Simulation summary

Within HSE06 ΔSCF on r2SCAN geometries, a Ga atom (with a share of the trapped electrons; neighbours O at 1.85, 1.85 and 1.94 Å; nearest metal In at 2.70 Å; 1.68 Å from the defect) at an O vacancy with one H 2.5 Å away (charge -1; as H on metal; the missing O was bonded to 2 In, 1 Ga and 1 Zn; the metals nearest to the vacant site are In at 1.6 Å, Ga at 1.7 Å, Zn at 2.3 Å, In at 2.6 Å and In at 3.5 Å) in a-In–Ga–Zn–O with cation ratio In:Ga:Zn = 2:3:1 (remark: not checked against measurements; a learned potential made the glass; metals trap two of the electrons, and in HSE06 such forms are almost never as stable as charge +1; without the cell's charged background, about 0.2 eV higher per unit of positive charge) is found to have a core-electron binding energy shift ΔCEBE of Ga 2p from the Ga mean in the defect-free film of -0.87 eV.
the reaction Hf(N(CH3)2)4(NH2)* + H* → Hf(N(CH3)2)3(NH2)* + HN(CH3)2* on Hf/N-terminated HfN(100) was studied in optB88-vdW//rev-vdW-DF2 (remark: the same calculation in rev-vdW-DF2 missed its lab check; a much lower path may exist), where its ETS − EIS, with the reactants adsorbed separately as the initial state equals 2.15 eV.
Within rev-vdW-DF2, the band of the antisymmetric C-H stretch of CH3 bonded to C (mixed with the antisymmetric C-H stretch of CH3 bonded to N; 3 modes per cell) at the reacting site before the step (O)2Hf(NEtMe)2* + H2O → (O)2Hf(NEtMe)(OH)* + HNEtMe (earlier: Hf(NEtMe)4 binds at O-H and loses NEtMe as HNEtMe, then the grafted group loses NEtMe as HNEtMe to another O-H) on amorphous SiO2 with 4.1 OH per nm² (1.5 nm² cell) (remark: such values missed their lab check in r2SCAN+rVV10; one small patch, and a learned potential made the glass) is found to have an intensity-weighted ⟨ν̃_harm⟩ of 3019 1/cm.
Within optB88-vdW//rev-vdW-DF2, (CH3)3CNH2(ads) → CH3C(CH2)(CH3)NH2(ads) + H(ads) on chd-precovered (1.9 nm⁻²) Ru(0001) (1.59 nm² cell, chd: 1,3-cyclohexadiene) (remark: the same calculation in rev-vdW-DF2 missed its lab check on clean surfaces' barriers; any barrier to entering the layer is left out) is found to have an energy of the activated complex relative to the reactant in the gas phase of -0.48 eV.
A defect pair of a germanium-on-aluminum substitution and a lithium-on-aluminum substitution in AlN (charge 0, spin 1/2, about Cs symmetry, nucleus: Al with 4 N at 1.89 to 1.90 Å, 2.82 Å from the atom with the most spin) was studied in HSE, where its quadrupole coupling constant CQ(²⁷Al) equals 1.70 MHz, its ηQ equals 0.02, its site spin magnetisation (Voronoi-cell integration) equals -0.003 electrons, its s-projected spin magnetization within the atom's PAW sphere equals 0.001 electrons, its p-projected spin magnetization within the atom's PAW sphere equals -0.002 electrons and its d-orbital spin population in the atom's PAW sphere equals -0.001 electrons.
the reaction Ir(CH2CHCH2)(CO)3* → Ir(CH2CCH2)(CO)3* + H* on Ir(211) precovered with 7.7 O per nm² (1.82 nm² cell) was studied in RPBE//rev-vdW-DF2 (remark: an adsorbed state may be short-lived; it may split as it lands; the barrier may be too high, as the path starts above the reactants' lowest state; the reactant is unbound in this method, so this means little), where its reaction barrier measured from the adsorbed reactant equals 1.03 eV.
An N atom (in C6H12NSi2; bonded to 2 Si, and to 3 Ti of the surface) of reacted SiMe3(NHSiMe3) (split into C6H12NSi2 (on Ti) and 7 × H (on Ti)) on Ti(0001) (clean surface) (adsorption density 0.84 nm⁻²) was studied in PBEsol ΔSCF on r2SCAN+rVV10 geometries (remark: its lab check passed, but had no case like this; other products may be lower), where its N 1s binding energy (referenced to the Fermi level, calibrated to one measured line) equals 397.51 eV.
Within HSE06-D3(BJ) on r2SCAN+rVV10 geometries, one Se atom on free-standing pristine monolayer 1H-WS2 (where it lands) is found to have a theoretical gap between the highest occupied and lowest unoccupied states at Γ for a sheet supercell of 81 atoms of 2.23 eV.